Simulation summary

WMoB2 (Pmc21) by r2SCAN → ρλ along the worst axis 14.8 ×10⁻¹⁶ Ω m²
trigonal Re₂MnK₃O₉ (#164) by r²SCAN+U → ρλ along the worst axis 66.5 ×10⁻¹⁶ Ω m², degree of transport spin polarisation -100 %